Computed values

ordered HfS$_{0.75}$Se$_{1.25}$ [P3m1], Te$_\text{Se}$ (site 4 of 5), 1 in every 20 substituted; DFT (LDA); calculated energy of the lowest unoccupied state relative to the highest occupied state: 0.093 eV